Within LAK on r2SCAN geometries, an O atom (bonded to 1 Ga and 3 Zn at 1.90 to 2.04 Å) in amorphous InGaZnO4 of low density (5.24 g/cm³) (defect-free, quenched sample 7) (remark: such values missed their lab check; a learned potential made the glass) is found to have a C_Q (e²qQ/h) of ¹⁷O of -1.21 MHz.